Simulation summary

MACE-MPA-0+D3(BJ) (machine-learned potential) run on Sc3SbGa4O12 (P2) finished: E_f = -2.57 eV per atom